Formula, Symmetry, Case, Functional, Result
tetragonal NbTaTi2Ge2, P-4m2, -, hybrid DFT (HSE06), lowest ω_opt(Γ) (< 0 if imaginary) 110.5 cm⁻¹
Al2BP2As, P3m1, -1% biaxial strain in the (10-10) plane, DFT (r2SCAN), lowest ω_opt(Γ) (< 0 if imaginary) 94.08 cm⁻¹; average κ_L at 300 K 46.97 W m⁻¹ K⁻¹; κ_ph(300 K) perpendicular to the c axis 50.55 W m⁻¹ K⁻¹; c-axis phonon thermal conductivity κ_ph at T = 300 K 39.82 W m⁻¹ K⁻¹; directionally averaged lattice thermal conductivity at 300 K without isotope scattering 47.32 W m⁻¹ K⁻¹
tetragonal ZnRhIrTa, I-4m2, "+1.5% strain along the [001] axis, no transverse cell relaxation", PET-OMat-S (machine-learned potential), lowest ω_opt(Γ) (< 0 if imaginary) 113.3 cm⁻¹
K2CdBr2Cl2, C2/m, "-2.25% biaxial strain in the (001) plane, other dimensions held", hybrid DFT (HSE06), lowest ω_opt(Γ) (< 0 if imaginary) 50.81 cm⁻¹
hexagonal PdYP, P6_3/mmc, -, DFT (r2SCAN), lowest ω_opt(Γ) (< 0 if imaginary) 67.03 cm⁻¹
orthorhombic Hg3CdSe2Te2, Cmm2, -, DFT-PBEsol, lowest ω_opt(Γ) (< 0 if imaginary) 10.87 cm⁻¹
RbTlGeCl5Br, Imm2, -, DFT (r2SCAN), lowest ω_opt(Γ) (< 0 if imaginary) 25.10 cm⁻¹; average ε_∞ 3.357; long-wavelength index of refraction (isotropic average) 1.832
monoclinic Li3Cs2I5, C2/m, at 8 GPa, DFT-PBEsol, lowest ω_opt(Γ) (< 0 if imaginary) 36.19 cm⁻¹; average ε_∞ 4.397; long-wavelength index of refraction (isotropic average) 2.097
trigonal Ga2In2PAs3, P3m1, at 6 GPa, PET-MAD-S 1.6 (machine-learned potential), lowest ω_opt(Γ) (< 0 if imaginary) 36.19 cm⁻¹
tetragonal AlIn2Sc, I-4m2, -, AM05, lowest ω_opt(Γ) (< 0 if imaginary) 87.77 cm⁻¹
monoclinic Cu8PtNi, P2/m, -, DFT-PBEsol, lowest ω_opt(Γ) (< 0 if imaginary) 58.67 cm⁻¹
hexagonal PtYAs, P6_3mc, -, hybrid DFT (HSE06), lowest ω_opt(Γ) (< 0 if imaginary) 64.41 cm⁻¹
hexagonal AlPtSr, P-62m, -, hybrid DFT (HSE06), lowest ω_opt(Γ) (< 0 if imaginary) 45.63 cm⁻¹
tetragonal ZnNaAsO4, I-4, -2% [100] uniaxial strain, DFT-PBEsol, lowest ω_opt(Γ) (< 0 if imaginary) 118.1 cm⁻¹; average ε_∞ 2.945; long-wavelength index of refraction (isotropic average) 1.716
orthorhombic PtAsS, Pmn2_1, -, DFT-PBEsol, lowest ω_opt(Γ) (< 0 if imaginary) 83.54 cm⁻¹; λ 0.732; electron mean free path at 300 K 3.458 nm
tetragonal BaRbSb, P4/nmm, -, PET-OMat-S+D3(BJ) (machine-learned potential), lowest ω_opt(Γ) (< 0 if imaginary) 44.69 cm⁻¹; average κ_L at 300 K 1.421 W m⁻¹ K⁻¹; κ_ph(300 K) perpendicular to the c axis 1.549 W m⁻¹ K⁻¹; c-axis phonon thermal conductivity κ_ph at T = 300 K 1.164 W m⁻¹ K⁻¹; directionally averaged lattice thermal conductivity at 300 K without isotope scattering 1.424 W m⁻¹ K⁻¹
trigonal Al2Ca2Se5, P-3m1, "(0001) biaxial strain, ε = +0.5%", HSE06+D3, lowest ω_opt(Γ) (< 0 if imaginary) 35.74 cm⁻¹
SrHg2Al2, I4/mmm, -, DFT-PBEsol, lowest ω_opt(Γ) (< 0 if imaginary) 52.14 cm⁻¹
tetragonal Ga2Au2Ba, I4/mmm, -, vdW-DF-C09, lowest ω_opt(Γ) (< 0 if imaginary) 53.91 cm⁻¹
rhombohedral In4GaAs3Sb2, R3m, -, DFT (r2SCAN), lowest ω_opt(Γ) (< 0 if imaginary) 28.43 cm⁻¹
trigonal PtSn2Se6, P-31m, "(0001) biaxial strain, ε = +0.75%", DFT (LDA), lowest ω_opt(Γ) (< 0 if imaginary) 50.78 cm⁻¹
BaSrNb2O6, Fm-3m, at 7.5 GPa, PET-OMat-S (machine-learned potential), lowest ω_opt(Γ) (< 0 if imaginary) 41.75 cm⁻¹
tetragonal Sc2MgSiN4, I-42m, -, DFT (r2SCAN), lowest ω_opt(Γ) (< 0 if imaginary) 256.0 cm⁻¹; average ε_∞ 5.362; long-wavelength index of refraction (isotropic average) 2.316; extraordinary minus ordinary refractive index 0.032
tetragonal InSc6N7, I4/mmm, -, DFT-PBEsol, lowest ω_opt(Γ) (< 0 if imaginary) 96.17 cm⁻¹